Task: estimate the PBE result for a substitutional Br atom (BrSe) in trigonal Se in P3$_1$21, trigonal (sublattice concentration 1/27) (remark: doubtful).
Answer: total magnetic moment per cell 0.024 μ_B and largest atomic spin magnetic moment 0.003 μ_B

Q: What does LDA give for Pb substituting for Al in InGa2AlO6 in R3 (1 in 4)?
A: The total magnetic moment per cell is 0.926 μ_B and the largest atomic spin magnetic moment is 0.432 μ_B.